{"formula": "Hg3ZnS4", "sg": "Amm2", "xc": "Stillinger-Weber (force field)", "remark": "without LO-TO splitting", "ω_max(Γ) [1/cm]": 416}
{"formula": "ScB3N4", "sg": "Amm2", "xc": "DFT-r2SCAN", "directionally averaged hole effective mass (harmonic mean) [m_0]": 1.097}
{"formula": "CaZrNi2Sb2", "sg": "R3m", "xc": "DFT (LDA)", "cell volume per atom [Å3/atom]": 18.9}
{"formula": "Ba2SiGeTe6", "sg": "P-1", "case": "P-1 order with 0% unlike pairs", "xc": "SevenNet-l3i5 (machine-learned potential)", "configurational energy (P1 ordering taken as zero) [meV atom⁻¹]": -2.341}
{"formula": "ZnIrF6", "sg": "R-3", "xc": "DFT-PBEsol", "remark": "without LO-TO splitting", "ω_max(Γ) [1/cm]": 624}
{"formula": "Li2O", "sg": "Pnma", "xc": "PBEsol+D3(BJ)", "remark": "doubtful: the differences between the cells may be largely numerical noise or rounding", "conduction-band effective mass [m_0]": 0.76}
{"formula": "Ba2SrIn2As4", "sg": "C2/m", "xc": "DFT-PBEsol", "cell volume per atom [Å3/atom]": 29.2}
{"formula": "Ca3MgO12", "sg": "C2", "xc": "SevenNet-l3i5 (machine-learned potential)", "cell volume per atom [Å3/atom]": 12.2}
{"formula": "β-oxygen", "case": "+2% biaxial strain in the (0001) plane, other dimensions held", "xc": "HSEsol", "net magnetic moment μ [μB/atom]": 1.00}
{"formula": "KYZnCl6", "sg": "P312", "xc": "DFT-PBEsol", "Hill shear modulus [GPa]": 7.01, "Young's modulus (Voigt–Reuss–Hill average) [GPa]": 18.52, "stiffness matrix element C11 [GPa]": 38.24, "stiffness matrix element C12 [GPa]": 19.75, "stiffness matrix element C13 [GPa]": 12.06}
{"formula": "CrNi5P", "sg": "P4/mmm", "xc": "OFR2", "remark": "doubtful: it includes the strain energy of another functional's geometry", "formation energy [eV per atom]": -0.22}
{"formula": "NiSnPd3Al", "sg": "P-6m2", "xc": "PET-OMat-S (machine-learned potential)", "remark": "without LO-TO splitting", "ω_max(Γ) [1/cm]": 248}
{"formula": "Y6PbGe3Si4", "sg": "P1", "case": "-4.5% biaxial strain in the (001) plane", "xc": "DFT-r2SCAN", "distance from Si to its farthest first-shell neighbor [angstrom]": 2.400, "lattice strain Δd/d0 of the (001) planes [%]": 3.652}
{"formula": "Ti2CoAl3", "sg": "P63/mmc", "xc": "EAM (force field)", "remark": "doubtful: it relaxed to a cell whose proportions differ from the given one's by over 8%", "K0 [GPa]": 93}
{"formula": "Ti2TaNi", "sg": "P4/mmm", "xc": "DFT-PBEsol", "formation energy [eV per atom]": -0.18}
{"formula": "SnWO5", "sg": "C2", "xc": "DFT (LDA)", "remark": "doubtful", "directionally averaged hole effective mass (harmonic mean) [m_0]": 3.020}
{"formula": "BaGeBr6", "sg": "Fm-3m", "xc": "PET-MAD-S 1.6 (machine-learned potential)", "Hill shear modulus [GPa]": 4.03, "Young's modulus (Voigt–Reuss–Hill average) [GPa]": 11.31, "stiffness matrix element C11 [GPa]": 41.63, "stiffness matrix element C12 [GPa]": 8.53, "stiffness matrix element C44 [GPa]": 0.65, "Poisson's ratio from the Hill-averaged bulk and shear moduli": 0.404}
{"formula": "Fe2Co3Pd4", "sg": "C2/m", "xc": "SevenNet-0 (machine-learned potential)", "remark": "doubtful: it relaxed to a cell whose proportions differ from the given one's by over 8%; without LO-TO splitting", "ω_max(Γ) [1/cm]": 210}
{"formula": "AgCo3CuAl3", "sg": "P4mm", "xc": "PBEsol+DMFT", "largest long-lived d-shell local moment in the paramagnetic state [μ_B]": 1.406, "largest instantaneous d-shell moment m_inst [μ_B]": 1.773, "quasiparticle mass enhancement 1/Z": 3.468}
{"formula": "tin dibromide (SnBr2)", "sg": "Pnma", "case": "-1.5% uniaxial strain along [001]", "xc": "MS1", "remark": "doubtful", "directionally averaged hole effective mass (harmonic mean) [m_0]": 0.814}
{"formula": "NaBrI6", "sg": "R-3m", "xc": "DFT-r2SCAN", "calculated minimum direct band gap [eV]": 1.421}
{"formula": "Ba2Al7Sn", "sg": "P-4m2", "xc": "DFT-r2SCAN", "mass density [g cm⁻³]": 3.937, "mean nearest-neighbor separation [angstrom]": 2.890, "a-axis length [angstrom]": 4.689, "cell parameter along the c axis [angstrom]": 11.17, "d_avg (Al site to first-shell neighbours) [angstrom]": 2.746}
{"formula": "Sn5SSe5Te4", "sg": "P3m1", "xc": "r2SCAN+D3(BJ)", "cell volume per atom [Å3/atom]": 28.3}
{"formula": "SnCd5Se3TeS2", "sg": "Cm", "case": "+3% shear strain between [010] and [100]", "xc": "DFT-r2SCAN", "mean nearest-neighbor separation [angstrom]": 2.775, "minimum distance from Sn to its nearest neighbors [angstrom]": 2.828, "distance from Sn to its farthest first-shell neighbor [angstrom]": 2.953}